Calculated properties

- M'-lutetium tantalate, Ta_Lu: r2SCAN with HSE06 band edges (2+/+) CTL below the CBM 1.63 eV
- holmium cobaltite (No. 62), at the r2SCAN+U geometry: G0W0 and the Bethe-Salpeter equation, for the lowest exciton, which may be dark or indirect (remark: 4f levels left out) calculated optical bandgap (E_g^opt) 1.14 eV
- Ni₃IrCu₂ (No. 70), recoil-free γ-ray resonance absorption by iridium-193: r²SCAN iridium quadrupole splitting Δ 0.34 mm/s, main component V_zz of the EFG tensor at Ir 1.95 ×10²¹ V/m², Ir-site field-gradient asymmetry parameter 0.97
- TaFeGe (No. 62): r²SCAN Néel point 561 K, maximum spin-wave velocity 30 km s⁻¹
- C2/m In2Si2O7(010) on Fm-3m PbS(111): r2SCAN+rVV10 with HSE06 band edges (remark: this method missed its lab check) conduction band offset ΔE_c (positive if lower in PbS) 1.21 eV
- ZrPd₆Pt₂ (No. 12): r²SCAN main component V_zz of the EFG tensor at Pt -7.31 ×10²¹ V/m², Pt-site field-gradient asymmetry parameter 0.74
- RbHfF₅ (No. 64), Ba_Rb, under the most favorable growth conditions for the defect: r2SCAN with HSE06 band edges (remark: further charges may be stable) formation energy at the VBM for charge state 0 1.01 eV
- La2IrPt3Si4 (P-4m2), 193Ir Mössbauer spectrum: r²SCAN iridium quadrupole splitting Δ -2.69 mm/s, main component V_zz of the EFG tensor at Ir -17.5 ×10²¹ V/m², Ir-site field-gradient asymmetry parameter 0.00
- C₆H₁₈Mn₂O₁₆ (No. 2): r2SCAN + SOC magnetocrystalline anisotropy energy per unit volume 0.0023 MJ/m³, MAE 0.0025 meV per magnetic atom
- Sr₄CaMn₂O₆S₂ (No. 115): r²SCAN Curie point 76 K, T_MFA 141 K, Curie–Weiss θ 141 K, magnon bandwidth 38 meV, spin-wave stiffness 16 meV Å², micromagnetic exchange stiffness 0.20 pJ/m
- BaScPd (No. 129): r²SCAN magnetic moment 0.0 μB per atom
- scandium selenite (No. 176), at 300 kelvin: r²SCAN frequency ω at which the normalized cumulative κ_L of 100 nm grains reaches 50% 44 cm^-1, frequency ω at which the normalized cumulative κ_L of 100 nm grains reaches 90% 208 cm^-1
- La₃AlO (No. 63): r2SCAN+rVV10 average volume per atom 26 A^3/atom
- Nb₂IrAu (No. 123): r²SCAN absolute value of eQV_zz/h at the iridium nucleus 5.08 MHz, highest NQR transition frequency for Ir 2.54 MHz, main component V_zz of the EFG tensor at Au -22.8 ×10²¹ V/m², Au-site field-gradient asymmetry parameter 0.00, absolute value of eQV_zz/h at the gold nucleus 302 MHz, highest NQR transition frequency for Au 151 MHz
- Ga₀.₇₅Al₀.₂₅Sb/InSb₀.₃₁₂₅P₀.₆₈₇₅ heterojunction, coherently strained to (001)-oriented GaSb: HSE06 + SOC conduction band offset ΔE_c (positive if lower in Ga0.75Al0.25Sb) -0.645 eV, calculated bandgap of InSb0.3125P0.6875 0.573 eV
- BaPt₂Si₂ (No. 70): r²SCAN main component V_zz of the EFG tensor at Pt 6.86 ×10²¹ V/m², Pt-site field-gradient asymmetry parameter 0.84
- GeAsP (No. 5): r2SCAN+rVV10 √⟨u²⟩ per Cartesian component for Ge at 0 K 0.042 Å, √⟨u²⟩ per Cartesian component for As at 0 K 0.044 Å, √⟨u²⟩ per Cartesian component for P at 0 K 0.051 Å
- Ba3Bi2O8 (R-3m), holes: HSE06 + SOC peak relaxation-time-normalized power factor at 300 K 7.8 ×10¹⁰ W/(m K² s), peak relaxation-time-normalized power factor at 600 K 20 ×10¹⁰ W/(m K² s), peak relaxation-time-normalized power factor at 900 K 26 ×10¹⁰ W/(m K² s)
- CsHgInI₄ (No. 11): r2SCAN+rVV10 absolute value of eQV_zz/h at the mercury nucleus 30.5 MHz, highest NQR transition frequency for Hg 15.5 MHz
- YbRuIrGe₂ (No. 119): r²SCAN absolute value of eQV_zz/h at the iridium nucleus 237 MHz, highest NQR transition frequency for Ir 118 MHz
- Sr3OsN3 (P63/m), 189Os Mössbauer spectrum: r²SCAN quadrupole coupling eQV_zz at the Os site 22.17 mm/s, main component V_zz of the EFG tensor at Os 31.1 ×10²¹ V/m², Os-site field-gradient asymmetry parameter 0.00
- Ba8Ge2P (C2/m): r²SCAN main component V_zz of the EFG tensor at Ge 4.73 ×10²¹ V/m², Ge-site field-gradient asymmetry parameter 0.23, absolute value of eQV_zz/h at the germanium nucleus 22.4 MHz, highest NQR transition frequency for Ge 3.72 MHz, main component V_zz of the EFG tensor at P 3.20 ×10²¹ V/m², P-site field-gradient asymmetry parameter 0.52
- KLi₄NbO₅ (No. 2), V_O, Wyckoff position 2i (0.42, 0.71, 0.87), at the chemical potential limit that most favours the defect: r2SCAN with HSE06 band edges midgap formation energy 0.39 eV
- Ba₃W₂O₉ (No. 167), vanadium atom occupying a tungsten lattice site: DD-RSH-CAM (remark: further charges may be stable) (−/2−) CTL below the CBM 2.07 eV
- IrZn4Ga (C2/c), 193Ir Mössbauer spectrum: r²SCAN iridium quadrupole splitting Δ 1.24 mm/s, main component V_zz of the EFG tensor at Ir 7.99 ×10²¹ V/m², Ir-site field-gradient asymmetry parameter 0.19
- titanite-type CaAlSiO₄F, Ti_Al: r2SCAN with HSE06 band edges (−/2−) CTL below the CBM 0.14 eV
- Ba2ZrVS6 (Fm-3m): r²SCAN main component V_zz of the EFG tensor at S 3.52 ×10²¹ V/m², S-site field-gradient asymmetry parameter 0.32, absolute value of eQV_zz/h at the sulfur nucleus 5.90 MHz, highest NQR transition frequency for S 3.00 MHz
- Rb2CePuSe4 (P2/m): r2SCAN+rVV10 shifted to the HSE06 gap refractive index at 589 nm nearly normal to the ab plane 2.10, n_b(589 nm) 2.33, refractive index at 589 nm for light polarized at 4° to a 2.35
- LaY₂Sb (No. 63), recoil-free γ-ray resonance absorption by antimony-121: r2SCAN+rVV10 quadrupole coupling eQV_zz at the Sb site 2.81 mm/s, main component V_zz of the EFG tensor at Sb -6.41 ×10²¹ V/m², Sb-site field-gradient asymmetry parameter 0.21
- CuPdS₄ (No. 2): r2SCAN+rVV10 enthalpy of formation -0.2 eV atom⁻¹
- NbP(001)/LaZn(100) stack: r2SCAN+rVV10 (remark: the work of separation and contact potential missed their lab checks) work of separation 2.33 J/m2, contact potential difference (CPD) 0.57 eV
- C3H4LiN7O (P-1), at 300 K: r2SCAN+rVV10 median group velocity of heat-carrying phonons along the direction of highest thermal conductivity 2.9 km s⁻¹, κ-weighted median phonon lifetime for transport along the most conductive direction 5.6 ps